[DFT (r2SCAN)] interstitial H near SiO2-covered polar faces of Al0.25Ga0.75N, 1.5 Å into amorphous SiO2 from interface 1 (metal-polar Al0.25Ga0.75N(0001)/SiO2), bonded to 1 N at charge +1 and to 1 Al at charge -1 (remark: one site in one model; a metastable level in HSE06; the H stays a proton, with its electrons on the stack's own atoms; the same calculation in HSE06 missed its lab check): ε(0/-1) − E_VBM, Al0.25Ga0.75N = 0.95 eV
[TASK] V_O–2H complex near the Al2O3/Al0.25Ga0.75N(0001) interface, Al0.25Ga0.75N(0001)/a-Al2O3, Ga face, interface 1, distance 0.8 Å into a-Al2O3 (remark: one site in one model; the passivant doesn't stay bonded at the defect; includes a wider rearrangement of the stack; its depth differs with its charge; the same calculation in HSE06 missed its lab check): ε(+4/+2) − E_VBM, Al0.25Ga0.75N = 1.05 eV
[HISS] an Al dangling bond (backed by three N) with Si in place of the Al near the interface of Si3N4 on the polar faces of Al0.25Ga0.75N, 0.7 Å into the Al0.25Ga0.75N from interface 1, the metal face, (0001), of Al0.25Ga0.75N against Si3N4 (remark: one site in one model; the defect moves or rebonds away from this site; the same calculation in HSE06 missed its lab check): ε(+2/+1) − E_VBM, Al0.25Ga0.75N = 2.67 eV